Computed values

clean Ru(0001), ordered monolayer of the thiol C6HF5S (R-SH → RS* + ½ H2, R = pentafluorophenyl), 3.17 molecules per square nanometre, with 2 in the computational cell by rev-vdW-DF2 (remark: not checked against measurements; a ring has leant over, and binds through its carbons) -> grafting energy per molecule from the vapour onto the ungrafted surface (favourable when negative) -2.62 eV, energy change per unit area on reaction of the gas with the uncoated surface (negative if energy is released) -8.3 eV/nm²
clean Pt(111), surface Pt atom (bonded to 9 Pt, and to N of the adsorbate; 0.2 Å above the adsorbate-free surface's top heavy atom) beside reacted SiMe3(NHSiMe3) (split into C5H16NSi2 (on Pt) and CH3 (on Pt)), surface coverage 0.94 nm⁻² by r²SCAN on r²SCAN+rVV10 geometries (remark: other products may be lower) -> ground-state QTAIM charge of Pt 0.12 e, Bader charge on Pt in the core-hole state, including the charge of the hole 0.14 e
a free-standing (001) film of 6 cation layers cut from monoclinic (P21/c) HfO2, 2×1 cell, bare, doped with 2 Sm for Hf and 1 O vacancy per 53 Å² cell, dopants in the second cation layer by one-shot HSE06 on r²SCAN+rVV10 orbitals and geometries (remark: the same calculation in r2SCAN+rVV10 missed its lab check; includes a move of the O vacancy to the surface; the doped film is only metastable with the dopants in the middle) -> segregation energy relative to the film midplane, with E_seg < 0 meaning segregation is favourable -0.446 eV per Sm
niobium diboride (P6/mmm, No. 191), hydrogen interstitial migration, rate-limiting transition state for 3D diffusion, H adjacent to 2 B by r2SCAN meta-GGA (remark: the real crystal is probably full of vacancies, unlike this ideal one) -> shortest hydrogen-boron distance 1.29 Å, distance from H to the nearest ideal B lattice site 1.17 Å, H hop length 1.32 Å
amorphous ternary oxide containing indium and gallium in a mole ratio of 1 to 2, Ga atom (bonded to 4 O; 2.51 Å from the defect) at an O vacancy (charge +2; the missing O was bonded to 3 Ga; nearest metals Ga at 2.1 Å, Ga at 2.4 Å, Ga at 2.5 Å, In at 3.2 Å and Ga at 3.3 Å) by LAK on r²SCAN geometries (remark: such values missed their lab check; a learned potential made the glass; the sign means little, as η is near 1) -> gallium-71 quadrupolar coupling C_Q 8.1 MHz
In-Ga-Zn oxide (amorphous, 5:1:6 metal atomic ratio), O atom (neighbours Zn at 2.02 Å (which has 4 O), Ga at 2.07 Å (5 O), Zn at 2.10 Å (4 O), In at 2.21 Å (5 O); 3.83 Å from the defect) at an O vacancy (charge +2; the missing O was bonded to 4 Zn; nearest metals Zn at 2.0 Å, Zn at 2.1 Å, Zn at 2.1 Å, Zn at 2.3 Å and Ga at 3.3 Å) by LAK ΔSCF on r²SCAN geometries (remark: not checked against measurements; a learned potential made the glass; without the cell's charged background, about 0.2 eV higher per unit of positive charge) -> XPS chemical shift ΔEb of the O 1s level relative to its mean in the defect-free film 0.18 eV
reaction Cu(hfac)(cod)(g) + Al(CH3)3(g) → Cu(s) + Al(hfac)(CH3)2(g) + cod(g) + CH3(g), cod: 1,5-cyclooctadiene, hfac: hexafluoroacetylacetonate by r²SCAN+rVV10//rev-vdW-DF2 (remark: this method missed its lab check, putting depositions too far uphill) -> reaction energy without zero-point or thermal corrections -0.39 eV, reaction free energy ΔG(T = 200 °C, pi = 1 bar for each gas) -1.14 eV, reaction free energy ΔG(T = 300 °C, pi = 1 bar for each gas) -1.28 eV, reaction free energy ΔG(T = 400 °C, pi = 1 bar for each gas) -1.42 eV
an extra Ti atom in amorphous Si3N4, charge +3, mean over cells' lowest sites by r2SCAN meta-GGA (remark: a learned potential made the glass; the guest binds to a flaw of the glass in some cells) -> Bader effective charge of Ti, positive for electron loss 1.87 e, total magnetization 1 μB
bare θ-TaN(0001), ending in Ta, C atom (in C5HF6O2; bonded to O and 2 C, and to Ta of the surface; one of 2 alike) of reacted hexafluoroacetylacetone (enol) (split into C5HF6O2 (on Ta) and H (on Ta)), surface coverage 1.12 nm⁻² by PBEsol ΔSCF on r²SCAN+rVV10 geometries (remark: its lab check passed, but had no case like this; the surface is metastable, as it has a lower form; other products may be lower) -> C 1s binding energy (referenced to the Fermi level, calibrated to one measured line) 285.37 eV
V_Ga near the SiO2/GaN(1-100) interface, 6.2 Å into the GaN from interface 2, at a site bonded to 4 N, Fermi level at the VBM of GaN, against α-Ga by HISS (remark: one site in one model; a hybrid's energy for a metal is a doubtful reference; not checked against measurements) -> E_form(q = 0) 8.19 eV, E_form(q = -1) 9.85 eV, E_form(q = -2) 12.27 eV, E_form(q = -3) 15.17 eV
reaction Ni(CH2CHCH2)(Cp)* → Ni(CH2CCH2)(Cp)* + H* on Ni-terminated δ-Ni2Si(100) (axes b < a < c) precovered with 7.6 H per nm², periodic surface cell of 1.05 square nanometres by harmonic transition-state theory on rev-vdW-DF2 (remark: this method missed its lab check on clean surfaces' barriers; the layer rearranges into a higher form than its reference, and a lower one may exist; an adsorbate's ring lies on the surface, and has nearly left its metal; the surface itself rearranges; only an estimate, as no saddle converged; may be too fast, as any rise to the separated fragments isn't counted) -> log₁₀ of the forward rate constant kf (s⁻¹) at 200 °C 4.5, log₁₀ of the forward rate constant kf (s⁻¹) at 300 °C 6.1, log₁₀ of the forward rate constant kf (s⁻¹) at 400 °C 7.2
defect complex of an oxygen vacancy and an added hydrogen atom near the a-La2O3/a-SiO2 heterointerface, 6.1 angstroms inside the La2O3 (amorphous) from interface 1 by HSE06 hybrid DFT (remark: one site in one model; shallow levels aren't counted; the passivant doesn't stay bonded at the defect; includes a wider rearrangement of the stack; its depth differs with its charge) -> energetically favored charge state with the Fermi level at the top of the valence band of amorphous La2O3 3 e, q(EF = E_CBM), a-La2O3 1 e